First-principles data

formula, space group, theory, result
CdDyFrSe3, Cmcm, r2SCAN+rVV10, electron effective mass along c 0.25 m₀; effective electron mass in the a direction 0.26 m₀; electron mass parallel to the b-axis 0.30 m₀
TiSrSi3O9, P-6c2, r2SCAN, in-plane electron effective mass m*_ab 38 m₀; electron effective mass along c 2.1 m₀
C17H15BrO2, P2_1, r2SCAN+rVV10, effective electron mass in the a direction 3.4 m₀; electron mass parallel to the b-axis 18 m₀
Tl2Cs2Se3, C2/m, r2SCAN+rVV10, electron mass parallel to the b-axis 0.29 m₀; effective mass of electrons at an angle of 16° to the normal of the (100) plane 0.47 m₀; effective electron mass at 16° to the c direction 1.9 m₀
RbNp3O9, Pm, r2SCAN, electron mass parallel to the b-axis 0.98 m₀; effective mass of electrons in the [101] direction 1.7 m₀
Cd2P2O7·2H2O, P-1, r2SCAN, effective mass of electrons at an angle of 7° to the normal of the (100) plane 0.46 m₀; electron mass 9° off the [011] direction 0.47 m₀; electron mass 12° off the [01−1] direction 0.50 m₀
InTl2Rb3Cl6, C2/m, r2SCAN+rVV10, electron mass 19° off the [10−1] direction 0.64 m₀; effective mass of electrons in the plane perpendicular to that direction 0.46 m₀
PaLiNSe, R-3m, r2SCAN, in-plane electron effective mass m*_ab 3.3 m₀; electron effective mass along c 12 m₀
Sn2OF2, C2/m, r2SCAN+rVV10, m_e* at 11° from the ab-plane normal 0.41 m₀; electron mass parallel to the b-axis 1.0 m₀; m_e* (11° from [100]) 1.4 m₀
EuSrH2Br2, P4mm, r2SCAN, in-plane electron effective mass m*_ab 0.48 m₀; electron effective mass along c 1.1 m₀
Na3CdSbSe4, P21/c, r2SCAN+rVV10, effective electron mass at 2° to the c direction 0.21 m₀; effective mass of electrons at an angle of 2° to the normal of the (100) plane 1.4 m₀; electron mass parallel to the b-axis 2.8 m₀
ordered Hg0.5Cd0.5S, Pna2_1, r2SCAN+rVV10, electron effective mass along c 0.096 m₀; electron mass parallel to the b-axis 0.10 m₀; effective electron mass in the a direction 0.10 m₀
C16H10Br2O3, P-1, r2SCAN+rVV10, electron mass 5° off the [1−1−1] direction 2.4 m₀; electron mass 21° off the [11−1] direction 23 m₀; electron mass 24° off the [101] direction 42 m₀
NpScYO6, P-31c, r2SCAN, in-plane electron effective mass m*_ab 18 m₀; electron effective mass along c 38 m₀
NpLa2Tl3Se6, C2/m, r2SCAN+rVV10, m_e* (6° from [100]) 0.92 m₀; electron mass parallel to the b-axis 1.3 m₀; m_e* at 6° from the ab-plane normal 2.9 m₀
Cr2NiSe4, C2/m, r2SCAN, electron mass parallel to the b-axis 0.92 m₀; m_e* (11° from [100]) 0.93 m₀; m_e* at 11° from the ab-plane normal 2.7 m₀